DFT results

At the r2SCAN+rVV10//rev-vdW-DF2 level, H2 adsorbed on Mo(110) precovered with 10.7 H per nm² (1.12 nm² cell) (remark: the same calculation in rev-vdW-DF2 missed its lab check on clean surfaces; it may split as it lands) shows a chemisorption or physisorption energy (negative if bound) of -0.29 eV and a ΔE_ads relative to the clean surface (positive = weaker adsorption) of 0.21 eV.

At the rev-vdW-DF2 + harmonic transition-state theory level, out-diffusion of nitrogen at the (0001) face of ruthenium (N coverage 1.7 nm⁻², lowest-energy subsurface site (depth ≤ 2.15 Å) → lowest-energy adsorption site) shows a rate constant at 200 °C expressed as log₁₀(k/s⁻¹) of 7.7, a rate constant at 300 °C expressed as log₁₀(k/s⁻¹) of 8.7 and a rate constant at 400 °C expressed as log₁₀(k/s⁻¹) of 9.4.

According to rev-vdW-DF2//r2SCAN+rVV10, tricarbonyl(trimethylenemethane)ruthenium adsorbed on a full inhibitor layer of (dimethylamino)dimethyl(octyl)silane (bound by SiMe2(nOct)(NMe2) + H* → SiC10H23* + C2H7N; 0.7 per nm²) on methylated amorphous SiO2 with 2.8 × 10¹⁴ Si-CH3/cm² and 1.4 × 10¹⁴ OH/cm² (SiOCH model) (lateral cell area: 1.45 nm²) (remark: not checked against measurements; one patch of a glass that a learned potential made; the slab may have a lower form) has an energy of molecular adsorption, with negative values meaning bound of -0.49 eV.

At the dielectric-dependent range-separated hybrid r2SCAN level, 2H-MoSe2 (monolayer, free-standing), defect: O2_Se (remark: a charge is only barely stable) shows a stable charge state at midgap Fermi level of 0.00 e, a stable charge state, max. of 1 e and a lowest accessible stable charge state q of -1 e.

At the B2GP-PLYP-D3(BJ)//ωB97X-D3(BJ) level, gaseous Al(acac)3 (name: tris(acetylacetonato)aluminium) (remark: not checked against measurements) shows an IP_vert of 8.21 eV, a first adiabatic ionization energy of 7.62 eV, an EA_ad of -0.06 eV and an anion vertical electron detachment energy (VEDE) of 0.34 eV.

According to DFT-HSE06, substitutional Sn on the Se site (Sn_Se) in α-GeSe (Pnma) (remark: a charge may not be stable) has a zero-phonon line (ZPL) for hole capture at q = -1 of 0.81 eV, a lattice reorganization energy λ (h⁺ capture, initial q = -1) of 0.19 eV, an average vibrational quantum for hole capture by a center of charge -1 of 16 meV, a lower bound on the HR factor for hole capture at charge -1 of 11.8, a classical activation energy for non-radiative capture of a hole by the defect with charge -1 of 0.52 eV and a PL peak position for radiative hole capture by the -1 charge state of 0.62 eV.

At the DFT-HSE06 level, Li2AuGa (F-43m) (r2SCAN structure) shows a specific Sharvin conductance, (001) plane of 0.855 ×10¹⁵ S/m², a specific Sharvin conductance, (110) plane of 0.831 ×10¹⁵ S/m² and a specific Sharvin conductance, (111) plane of 0.848 ×10¹⁵ S/m².

According to DFT-r2SCAN, an O atom (bonded to 2 In, 1 Ga and 1 Zn at 1.94 to 2.31 Å) in non-crystalline InGaZnO4 (melt-quench model no. 1, without defects) (remark: such values missed their lab check; a learned potential made the glass) has a C_Q (e²qQ/h) of ¹⁷O of 1.66 MHz and a quadrupolar asymmetry of 0.51.

At the DD-PBE0 on HSE06 geometries level, Fe on Ga's site next to interstitial H in wurtzite GaN (P63mc) (charge 0, spin 2, about Cs symmetry) shows a total spin-up minus spin-down population of the Fe atoms of 3.53 electrons, a total spin-up minus spin-down population of the Ga atoms of 0.08 electrons, a total spin-up minus spin-down population of the H atoms of 0.01 electrons and a total spin-up minus spin-down population of the N atoms of 0.39 electrons.

At the r2SCAN+rVV10 level, HfCl4 adsorbed on a full inhibitor layer of butanoic acid (bound by nPrCOOH → C4H7O* + O* + ½ H2; 4.0 per nm²), less one molecule per cell, on clean W(110) surface (lateral cell area: 1.48 nm²) shows a shortest chlorine–tungsten distance, from the molecule to the surface of 2.56 Å, a d(Hf_mol···O_inh), shortest of 2.13 Å, a h(Hf) of the precursor above the uppermost heavy atom of the unperturbed layer of -2.2 Å and a net Bader charge on the adsorbed molecule of -0.01 e.

According to DFT-r2SCAN, an O atom (bonded to 2 Ga and 1 Zn; 2.61 Å from the defect) at interstitial H (charge -1; as a hydroxyl; nearest metals Zn at 2.3 Å, Zn at 2.4 Å, Ga at 2.5 Å, Ga at 2.6 Å and In at 2.6 Å) in amorphous In-Ga-Zn-O (In:Ga:Zn = 3:1:1) (remark: such values missed their lab check; a learned potential made the glass; it may ionize in a larger cell; metals trap two of the electrons, and in HSE06 such forms are almost never as stable as charge +1) has a C_Q (e²qQ/h) of ¹⁷O of 4.86 MHz and a quadrupolar asymmetry of 0.73.

At the a collision-limit estimate on CCSD(T)//PBE0-D3(BJ) level, the gas-phase reaction Si(vinyl)Cl3 → SiCl3 + vinyl (remark: not checked against measurements) shows a log10 of an upper bound on the high-pressure rate constant in s⁻¹ at 200 °C of -27.2, a log10 of an upper bound on the high-pressure rate constant in s⁻¹ at 300 °C of -19.1 and a log10 of an upper bound on the high-pressure rate constant in s⁻¹ at 400 °C of -13.4.

At the RPBE//rev-vdW-DF2 level, the reaction Co(iPr-dad)* → Co(CH3CH(CH3)NCHCHNC(CH3)CH3)* + H* on Al/Co-terminated CoAl(110) (iPr-dad: 1,4-diisopropyl-1,4-diazabutadiene) shows a transition-state energy relative to the adsorbed reactant of 0.20 eV.

At the DD-r2SCAN level, substitutional Zn on the Si site (Zn_Si) in β-SiC (ground-state structure at each charge state q) (remark: not checked against measurements) shows a lowest diagonal component of the elastic dipole tensor in its principal axes, for charge state -1 and a Fermi level at the valence band edge (positive if it swells the crystal) of 3.4 eV, an elastic dipole tensor, middle principal component, q = -1, E_F at VBM, positive if the defect expands the lattice of 10.3 eV and a largest eigenvalue of the defect force-dipole tensor at charge -1, with the Fermi level at the valence band edge (positive when the defect expands the lattice) of 10.3 eV.

According to ωB97X-D3(BJ), gaseous Ru(dmbd)(CO) (name: carbonyl(2,3-dimethylbutadiene)ruthenium) has a shortest central atom–ligand distance d(Ru–C) of 1.870 Å, a max. central atom-ligand distance d(Ru-C) of 2.170 Å and a C-Ru-dmbd angle of 125 degrees.

At the harmonic transition-state theory on optB88-vdW//rev-vdW-DF2 level, splitting of chemisorbed SiI3CH3 into adsorbed SiI2CH3 and an iodine adatom on Si-terminated C54-type TiSi2(111) (remark: the same calculation in rev-vdW-DF2 missed its lab check on barriers) shows a log10 k_fwd (s⁻¹) at 200 °C of 9.4, a log10 k_fwd (s⁻¹) at 300 °C of 9.9, a log10 k_fwd (s⁻¹) at 400 °C of 10.3, a log10 k_b (s⁻¹ per site, unit coverages) at 300 °C of 1.3 and a log10 of the reactive sticking probability at 300 °C of -1.1.

According to DFT-HSE06, Cl on C's site in C (Fd-3m) (charge +2, spin 1/2, about C3v symmetry, nucleus: C with 3 C at 1.48 Å and 1 Cl at 2.05 Å, with the most spin) has a smallest-magnitude principal component of the carbon-13 HFC tensor of 58.6 MHz, an intermediate-magnitude principal value of the ¹³C hyperfine tensor of 58.6 MHz, a principal ¹³C hyperfine coupling constant of largest magnitude of 275 MHz and a core polarisation term of the ¹³C isotropic HFCC of -86.9 MHz.

At the r2SCAN+rVV10 level, ferroelectric orthorhombic (Pca2_1) HfO2 with 3.12% uncompensated oxygen vacancies (per O site) (Hf32O62 supercell, +2% biaxial strain in the (001) film plane) shows an effective coordination of Hf atoms of 6.5, a mean bond distance of Hf to its bonded neighbours of 2.142 Å, an effective coordination of O atoms of 3.4 and a mean bond distance of O to its bonded neighbours of 2.142 Å.

According to PBEsol on r2SCAN geometries, Cu in an interstitial position (Cu_i) in N6 Ta5 (P6_3/mcm) (remark: not checked against measurements) has a heat of solution of Cu from bulk copper of 2.65 eV.

According to rev-vdW-DF2 on r2SCAN+rVV10 geometries, the reaction Si-Si + NH3 → Si-NH2 + H-Si of one molecule with one Si-Si bond in amorphous SiO_x (x = 1.5) in a supercell of composition Si44O66 (for the bond with the lowest-energy transition state found) (remark: barely checked against measurements; the glass is a bond-switching model; probably about 0.2 eV too low, to judge by coupled cluster on molecules) has an energy barrier relative to the most stable pre-reaction complex at the bond of 1.12 eV.

According to DFT (LDA), Hf0.5Zr0.5O2:(La,W) in the polar Pca2₁ phase, on 12.5% and 6.25% of cation sites respectively (fully relaxed, single Hf13Zr13La4W2O64 SQS) (remark: not checked against measurements) has a mean high-frequency relative permittivity of 5.42.

According to ωB97M-V//ωB97X-D3(BJ), e + BCl3(NH3) → NH3 + BCl3+ + 2e (dissociative ionization, gas phase) (remark: not checked against measurements) has a 0 K thermochemical threshold energy of 12.40 eV.

At the rev-vdW-DF2 level, the reaction Al(N(CH3)2)(Me-amd)* → Al(Me-amd)* + N(CH3)2* on Al-terminated θ-CuAl2(001) (Me-amd: N,N'-dimethylacetamidinate) shows a stretched Al-N bond length in the TS geometry (bond breaking) of 3.48 Å, a ν_imag of the transition state (magnitude, slab frozen) of 52 cm⁻¹, a net charge on the adsorbate at the saddle point (Bader partitioning) of -2.09 e and a ZPE correction to the forward barrier of -0.04 eV.

At the HSE06-D3(BJ)//r2SCAN+rVV10 level, the reaction Ru(tmm)(CO)3 → C7H5O3Ru* + H* (by C-H scission, and then H2O leaves to the gas, taking the surface's OH with it; Ru(tmm)(CO)3 = tricarbonyl(trimethylenemethane)ruthenium) on wurtzite CoO(0001) with 5.7 bridging OH per nm² (a model of cobalt's native oxide) (1.40 nm² cell) (remark: r2SCAN+rVV10 missed its lab check on barriers; a lower path may exist) shows a barrier height measured from the adsorbed state of 0.93 eV and an energy of the transition state with respect to the separated reactants of 0.26 eV.

According to RPBE//rev-vdW-DF2, the reaction Ir(C2H4)2Cp(g) + 25/2 O3(g) → Ir(s) + 2 C2H4(g) + 5 CO2(g) + 25/2 O2(g) + 5/2 H2O(g) (remark: this method missed its lab check, putting depositions too far uphill) has a reaction energy without zero-point or thermal corrections of -44.75 eV, a Gibbs free energy of reaction at 200 °C and 1 bar partial pressure of each gas of -50.55 eV, a Gibbs free energy of reaction at 300 °C and 1 bar partial pressure of each gas of -51.79 eV and a Gibbs free energy of reaction at 400 °C and 1 bar partial pressure of each gas of -53.00 eV.

At the r2SCAN on HSE06 geometries level, a C–vacancy defect pair (C_O–Va_O) in bixbyite In2O3 (charge +1, spin 1/2, about C1 symmetry, nucleus: C with 4 In at 2.11 to 2.45 Å, part of the defect and with the most spin) (remark: this charge is never the stable one; in a test radical the isotropic part was over 25% off the all-electron value) shows an isotropic ¹³C hyperfine coupling constant of 139 MHz and a ¹³C anisotropic hyperfine parameter b (A∥ = a + 2b) of 61.0 MHz.

According to PBE0-D3(BJ)/SMD//B3LYP-D4, the F⁻ pathway for Si–O cleavage of the SiO_xN_y model cluster Si(OSiH3)2(NH2)-OSiH3 in water (associative pathway, 3 additional explicit waters, etchant concentration 1 mol/L) (remark: this method missed its lab check) has a free energy of the pre-reaction complex with respect to the isolated reactants at 25 °C of 40.4 kJ/mol, a relative Gibbs energy of the intermediate adduct (25 °C, separated reactants taken as zero) of 33.3 kJ/mol, a G(TS2) − G(separated reactants) for the Si–O bond-breaking step at 25 °C of 75.9 kJ/mol and a product-complex free energy at 25 °C, referenced to the free reactants of 10.3 kJ/mol.

According to ωB97X-D3(BJ), gaseous CH3Si(CH3)2SiCl3 has a dipole moment μ of 3.12 D.

At the r2SCAN+rVV10 level, a free-standing (0001) film of 8 cation layers cut from layered hexagonal (P63/mmc) AlN (indices defined for lattice constants 3.3, 3.3, 4.1 Å, nothing adsorbed) (remark: this method missed its lab check) shows a (d_1,2 − d_bulk)/d_bulk for cation planes numbered from the surface (mean over both sides of the slab) of -2.8 %, a (d_2,3 − d_bulk)/d_bulk for cation planes numbered from the surface (mean over both sides of the slab) of 0.6 %, a (d_3,4 − d_bulk)/d_bulk for cation planes numbered from the surface (mean over both sides of the slab) of 0.0 % and a (d_4,5 − d_bulk)/d_bulk for cation planes numbered from the surface (mean over both sides of the slab) of 0.1 %.

According to transition-state theory on r2SCAN+rVV10, HfCl4 adsorbed on a full inhibitor layer of butylphosphonic acid (bound by BuPO3H2 + OH* → PC4H10O3* + H2O; 4.7 per nm²), less one molecule per cell, on amorphous Ta2O5 with 4.7 OH per nm² (1.27 nm² cell) (remark: not checked against measurements; one patch of a glass that a learned potential made; the reference layer relaxed to a lower form; the slab has a lower form; with estimated vibrations) has an Arrhenius E_a for molecular desorption at 250 °C of 1.67 eV, a log₁₀ of the Arrhenius prefactor for desorption of the intact molecule, in s⁻¹, at 250 °C of 17.5, a log10 of the rate coefficient for molecular desorption in s⁻¹ at 150 °C of -2.4, a log10 of the rate coefficient for molecular desorption in s⁻¹ at 250 °C of 1.4 and a log10 of the rate coefficient for molecular desorption in s⁻¹ at 350 °C of 3.9.

According to r2SCAN with HSE06 band edges, substitutional Mg on the Hf site (Mg_Hf) in ordered Hf0.5Zr0.5O2 (P2_1) (alloy with an ordered atomic arrangement) (remark: the host's gap may be too narrow; the carriers probably lie mostly on the host's atoms) has a (0/2-) charge transition level above the VBM of 1.27 eV and a (0/2-) charge transition level below the CBM of 4.44 eV.

According to PBE0-D3(BJ)//ωB97X-D3(BJ), the gas-phase dissociative ionization e⁻ + GeMe3(CF3) → GeMe3⁺ + CF3 + 2 e⁻ (remark: not checked against measurements) has a 0 K thermochemical threshold energy of 9.63 eV.